compound & space group & system & functional & remark & surface energy σ [J/m^2] \\
\hline
Tl2RuCl2Br4 & C2/m & (001) surface, 5.8 Å film & r2SCAN & - & 0.07 \\
(111) RuCa$_{2}$H$_{6}$ surface & Fm$\bar{3}$m & d$_{slab}$ = 12.3 Å & HSE06 & - & 0.55 \\
(0001) Al$_{4}$Ir$_{2}$Mn surface & R$\bar{3}$m & d$_{slab}$ = 20.1 Å & LDA & doubtful: it includes the strain energy of another functional's geometry & 1.80 \\
(010) SnPb$_{3}$Se$_{4}$ surface & C2/m & d$_{slab}$ = 10.7 Å & LDA & doubtful: it includes the strain energy of another functional's geometry & 0.58 \\
(11$\bar{2}$0) O3-sodium titanium disulfide surface & R$\bar{3}$m & d$_{slab}$ = 10.4 Å & BEEF-vdW & doubtful: it includes the strain energy of another functional's geometry & 0.58 \\
(11$\bar{2}$0) TiTa$_{2}$SiC$_{4}$ surface & P3m1 & d$_{slab}$ = 4.9 Å & r2SCAN+SOC & doubtful: it includes the strain energy of another functional's geometry & 2.04 \\
(001) AlPt$_{6}$Mg$_{5}$ surface & Immm & d$_{slab}$ = 18.7 Å & SevenNet-0 (machine-learned potential) & - & 1.19 \\
NbMn2 & P63/mmc & (10-10) surface, 12.4 Å film & LDA & doubtful: it includes the strain energy of another functional's geometry & 3.63 \\
(010) Ni$_{3}$PtSi$_{4}$ surface & P2$_{1}$/m & d$_{slab}$ = 8.5 Å & PBEsol & - & 1.92 \\
(110) RuTa$_{3}$ surface & Fm$\bar{3}$m & d$_{slab}$ = 4.5 Å & MACE-MPA-0 (machine-learned potential) & - & 2.38 \\
(10$\bar{1}$0) Al$_{4}$CuNi surface & P$\bar{3}$m1 & d$_{slab}$ = 7.3 Å & r2SCAN & - & 1.19 \\
(110) Mg$_{2}$Sr$_{3}$ surface & P4/mmm & d$_{slab}$ = 11.8 Å & r2SCAN+SOC & - & 0.48 \\
(001) Ag$_{2}$Te$_{3}$ surface & Immm & d$_{slab}$ = 9.9 Å & PET-MAD-S 1.6 (machine-learned potential) & - & 0.10 \\
(001) Pt$_{3}$W surface & Pmmn & d$_{slab}$ = 9.7 Å & MS-B86bl & doubtful: it includes the strain energy of another functional's geometry & 2.00 \\
(100) Ti$_{3}$CN$_{2}$ surface & P4/nmm & d$_{slab}$ = 9.0 Å & HSE06 & doubtful: it includes the strain energy of another functional's geometry & 3.29 \\
(100) NbZrNO$_{3}$ surface & P2$_{1}$ & d$_{slab}$ = 5.0 Å & HISS & doubtful: it includes the strain energy of another functional's geometry & 1.28 \\
(100) CrTa$_{5}$ surface & C2/m & d$_{slab}$ = 9.7 Å & PBEsol & - & 2.69 \\
CaY2Ag6 & P6/mmm & (10-10) surface, 7.0 Å film & PET-OMat-S (machine-learned potential) & - & 0.88 \\
(100) Sn$_{3}$Mg$_{4}$ surface & Immm & d$_{slab}$ = 6.5 Å & HSE06 & doubtful: it includes the strain energy of another functional's geometry & 0.60 \\
(10$\bar{1}$1) Sn$_{2}$Ni$_{3}$ surface & R$\bar{3}$m & d$_{slab}$ = 4.4 Å & LDA & doubtful: it includes the strain energy of another functional's geometry & 1.40 \\
LaPTe & Pnma & (010) surface, 4.0 Å film & optPBE-vdW & doubtful: it includes the strain energy of another functional's geometry & 0.65 \\
(11$\bar{2}$0) LaBaTe$_{2}$ surface & R$\bar{3}$m & d$_{slab}$ = 11.6 Å & r2SCAN & - & 0.64 \\
(110) Pt$_{2}$TaMg surface & P4/mmm & d$_{slab}$ = 6.1 Å & PBEsol & - & 2.12 \\
(10$\bar{1}$0) InPdHf surface & P$\bar{6}$2m & d$_{slab}$ = 13.1 Å & r2SCAN+SOC & doubtful: it includes the strain energy of another functional's geometry & 1.78 \\
BaAgVTe3 & P21/m & (100) surface, 7.8 Å film & HSE06 & doubtful: it includes the strain energy of another functional's geometry & 0.42 \\
(110) NiRuTi$_{2}$Sb$_{2}$ surface & I$\bar{4}$2d & d$_{slab}$ = 4.2 Å & SevenNet-l3i5 (machine-learned potential) & - & 1.10 \\
(110) CuAgAuPd surface & P4mm & d$_{slab}$ = 6.1 Å & EAM (force field) & - & 1.29 \\
alpha-GaBr2 & Pnna & (001) surface, 15.0 Å film & SevenNet-0 (machine-learned potential) & - & 0.00 \\
tetragonal Au2 Sn1 Sr1 Zn1(100) slab & #119 & 11.0 Å thick & HSE06 & doubtful: it includes the strain energy of another functional's geometry & 0.78 \\
(010) Cu$_{2}$Y$_{2}$O$_{5}$ surface & C2/m & d$_{slab}$ = 5.8 Å & PBEsol & - & 1.24 \\
(10$\bar{1}$0) SnAu$_{3}$Sc$_{4}$ surface & R$\bar{3}$m & d$_{slab}$ = 5.6 Å & PBEsol & - & 1.24 \\
(100) Sn$_{2}$Al$_{2}$Ba surface & P4/nmm & d$_{slab}$ = 5.1 Å & rev-vdW-DF2 & doubtful: it includes the strain energy of another functional's geometry & 0.59 \\